Computed values

According to r2SCAN on HSE06 geometries, the B-Sc pair (BMg–ScMg) in MgO (charge -1, spin 1/2, about Cs symmetry, nucleus: Sc with 6 O at 2.05 to 2.41 Å and 1 B at 2.38 Å, part of the defect, 2.38 Å from the atom with the most spin) (remark: transition-metal guests' couplings missed their lab check) has an isotropic ⁴⁵Sc hyperfine coupling a of -5.38 MHz and an axial ⁴⁵Sc hyperfine coupling b (A∥ = a + 2b) of 9.15 MHz.

At the HSE06 level, the Sc-vacancy pair (ScSi–VC) in 4H-SiC (4H polytype, charge -2, spin 1/2, on the hexagonal site of C and the quasi-cubic site of Si, about Cs symmetry, nucleus: Sc with 4 C at 2.18 to 2.95 Å, part of the defect and with the most spin) (remark: transition-metal guests' couplings missed their lab check) shows an isotropic ⁴⁵Sc hyperfine coupling a of 18.0 MHz and an axial ⁴⁵Sc hyperfine coupling b (A∥ = a + 2b) of 28.1 MHz.

According to DD-PBE0 on HSE06 geometries, the Sc-vacancy pair (ScAl–VN) in AlN (charge -1, spin 1, about Cs symmetry, nucleus: Sc with 3 N at 2.11 to 2.16 Å, part of the defect and with the most spin) (remark: transition-metal guests' couplings missed their lab check; the orbital term is left out, and may be large) has an isotropic ⁴⁵Sc hyperfine coupling a of 10.1 MHz and an axial ⁴⁵Sc hyperfine coupling b (A∥ = a + 2b) of 5.54 MHz.

At the PBEsol on HSE06 geometries level, As on N's site next to Sc on Ga's site in wurtzite GaN [P63mc] (charge +2, spin 1, about Cs symmetry, nucleus: Sc with 4 N at 2.04 to 2.26 Å, 1 As at 2.52 Å and 3 Ga at 2.73 Å, part of the defect, 2.52 Å from the atom with the most spin) (remark: transition-metal guests' couplings missed their lab check) shows an isotropic ⁴⁵Sc hyperfine coupling a of -8.48 MHz and an axial ⁴⁵Sc hyperfine coupling b (A∥ = a + 2b) of -0.86 MHz.

According to DD-PBE0 on HSE06 geometries, the Sc-H pair (Sc_Zr–H_i) in m-ZrO2 (charge +1, spin 1/2, about C1 symmetry, nucleus: Sc with 7 O at 2.11 to 2.27 Å and 1 H at 2.28 Å, part of the defect, 2.27 Å from the atom with the most spin) (remark: transition-metal guests' couplings missed their lab check; a lower, rearranged state exists) has an isotropic ⁴⁵Sc hyperfine coupling a of -9.95 MHz and an axial ⁴⁵Sc hyperfine coupling b (A∥ = a + 2b) of -0.29 MHz.